Calculated properties

Formula & Symmetry & System & Method & Remark & Result \\
\hline
excess hydrogen atom in a-Mo2C & - & mean over cells, most stable site half filled in equilibrium with ideal H2 gas & DFT-r2SCAN & not checked against measurements; a learned potential made the glass & log₁₀(p/bar) of the gas at 25 °C 2.1; log₁₀(p/bar) of the gas at 100 °C 3.0; log₁₀(p/bar) of the gas at 400 °C 4.7 \\
As in place of one N atom 2.4 Å below the N-terminated ε-TaN(10-11) surface & - & - & RPBE on rescaled rev-vdW-DF2 geometries & the same calculation in rev-vdW-DF2 missed its lab check on pure metals & substitution energy (As taken from gaseous AsH3 minus 3/2 H2, N returned to gaseous NH3 minus 3/2 H2) 4.23 eV; impurity segregation energy, E(this site) − E(same site type 4.8 Å deep) -0.15 eV \\
gaseous 2,3-dimethyl-1,3-butadiene (dmbd) & - & C atom (bonded to 3 H and C; one of 2 alike), isolated molecule & r2SCAN+rVV10 & - & C–H bond length 1.09 Å; interatomic distance between bonded C atoms 1.50 Å \\
amorphous multicomponent oxide with In, Ga and Zn cations in a mole ratio of 3:2:1 & - & H atom (of a hydroxyl; nearest O at 0.976 and 2.00 Å; its O has In at 2.07 Å (which has 5 O), In at 2.14 Å (6 O)) at interstitial H (charge +1; as a hydroxyl; nearest metals In at 2.6 Å, Ga at 2.6 Å, In at 2.8 Å, In at 3.1 Å and In at 3.1 Å) & DFT-r2SCAN & such values missed their lab check, which had only other elements; a learned potential made the glass; includes a lasting rearrangement of the glass & ²H quadrupole coupling constant C_Q 0.258 MHz; asymmetry parameter η of the electric field gradient tensor 0.04 \\
Al(C2H5)I2 adsorbed on Al/Sc-terminated Al3Sc(111) & - & - & detailed balance with unit sticking on RPBE//rev-vdW-DF2 & the same calculation in rev-vdW-DF2 missed its lab check on binding energies; some starts fell apart, so it may be short-lived & log10 of the rate constant for desorption in s⁻¹ at 200 °C 6.8; log10 of the rate constant for desorption in s⁻¹ at 300 °C 8.7; log10 of the rate constant for desorption in s⁻¹ at 400 °C 10.0 \\
gas-phase dissociation HfH(vinyl)3 → Hf(vinyl)3 + H & - & - & r2SCAN-D4//ωB97X-D3(BJ) & not checked against measurements & bond cleavage energy at 0 K 3.22 eV \\
amorphous SiOCN containing 11 atomic percent hydrogen (modeled as Si40O40N18C10H14) & - & reaction Si-C + HF → Si-F + H-C of one molecule with one Si-C bond, at one 1.84 Å bond picked as typical, with the attacked Si bonded to 1 O and 3 C, and the leaving C to 2 H and 2 Si at angles of 105°, 109° and 114° to the bond & r2SCAN+rVV10 & this method missed its lab check on reaction energies; the glass is a bond-switching model & change in Gibbs free energy on reaction at 1 bar per gaseous species and 25 °C -0.24 eV; change in Gibbs free energy on reaction at 1 bar per gaseous species and 400 °C 0.32 eV; change in Gibbs free energy on reaction at 1 bar per gaseous species and 900 °C 1.06 eV \\
gas-phase reaction MoOF4 + Si(NH2)3 → MoF4 + Si(O)(NH2)3 & - & second reactant: a molecular model of a K centre, which is a threefold Si with an unpaired electron; surface modeled: silicon nitride & ωB97M-V on a saddle from the learned potential OrbMol-v2 & not checked against measurements; DFT didn't confirm this saddle & transition-state electronic energy relative to the separated reactants (doublet path, step 2 of 2) 64.0 kJ/mol \\
surface reaction WO2I2_ads → WO2I_ads + I_ads on single-crystal W(110) & - & - & optB88-vdW//rev-vdW-DF2 & this method puts whole depositions too far uphill & reaction energy for separately adsorbed reactants and products 0.01 eV \\
GaP & - & Sb at the Ga position (Sb_Ga), charge +2, no free-carrier scattering, 1e20 defects/cm³ & HSE06 (partly with r2SCAN force constants) + T-matrix and Boltzmann transport & the same calculation in r2SCAN missed its lab check on dopants that give free carriers & average inverse relaxation time for phonon-defect scattering at 0.5 THz (mass term only) 0.0051 ns⁻¹; average inverse relaxation time for phonon-defect scattering at 1 THz (mass term only) 0.10 ns⁻¹; average inverse relaxation time for phonon-defect scattering at 1.5 THz (mass term only) 0.79 ns⁻¹; average inverse relaxation time for phonon-defect scattering at 2 THz (mass term only) 5.8 ns⁻¹; average inverse relaxation time for phonon-defect scattering at 3 THz (mass term only) 35 ns⁻¹ \\
model 4 of SiO2 on polar 4H-SiC surfaces & - & C atom (bonded to 3 Si at 1.78 to 1.79 Å; 0.0 Å from the defect's centre; 0.9 Å into the 4H-SiC from the interface at the C face (000-1) of 4H-SiC) at a C dangling bond (backed by three Si) (charge -1; 0.9 Å into the 4H-SiC from the interface at the C face (000-1) of 4H-SiC) in a stack & HSE06 ΔSCF & atoms' shifts narrowly missed their lab check; one small model of the interface & C 1s core-level shift relative to the mean binding energy inside defect-free 4H-SiC -2.11 eV \\
Ba-substituted anatase TiO2 with 1 Ba on the Ti sublattice and 1 vacancy on the O sublattice per 16 f.u. & - & lowest arrangement found, stress-free, space group P1 & r2SCAN+rVV10 & not checked against measurements; the anatase cell is partly reconstructed & Ba-site ECoN 6.6; maximum displacement d_max of Ba from its ideal site 1.31 Å; maximum displacement d_max of O from its ideal site 0.60 Å \\
bare Rh(111) slab & - & C atom (bonded to O and Co, and to Rh of the surface; one of 2 alike) of intact adsorbed dicobalt hexacarbonyl tert-butylacetylene, coverage 1.01 per nm² & PBEsol ΔSCF on r2SCAN+rVV10 geometries & not checked against measurements; at best metastable, as a reacted form is lower & core-level C 1s binding-energy shift (relative to C bonded to O and Co in gaseous CCTBA, after adding the adsorbate-free surface's work function) -2.22 eV \\
gas-phase ion-pair formation e⁻ + SbEt3 → SbEt2⁻ + C2H5⁺ + e⁻ & - & - & r2SCAN-D4//ωB97X-D3(BJ) & not checked against measurements & reaction threshold energy from thermochemistry at 0 K 9.49 eV \\
Si28B6P4O75 model of BPSG with three B and two P for every 14 Si & - & reaction Si-O + NH3 → Si-NH2 + H-O of one molecule with one Si-O bond, at one 1.61 Å bond picked as typical, with the attacked Si bonded to 4 O, and the leaving O to 2 Si at an angle of 139° to the bond & transition-state theory on r2SCAN+rVV10 & not checked against measurements; the glass is a bond-switching model; may be several orders of magnitude too high; a higher saddle may lie on the way; no tunnelling or back reaction & log10(k/s⁻¹) at 25 °C, with the molecule already next to the bond -20.8; log₁₀ of the pseudo-first-order rate constant per bond in s⁻¹, in equilibrium with gas at 1 bar and 25 °C -21.0 \\
monoclinic HfO2 & P21/c & P at the O position (P_O), in its lowest form at each charge & DFT-r2SCAN & not checked against measurements & charge-state transition level (+1/-1) referenced to the VBM 2.67 eV; pressure derivative of the (+1/-1) level position above the valence-band maximum -7 meV/GPa; pressure coefficient of the energy separation from the (+1/-1) level up to the CBM 12 meV/GPa \\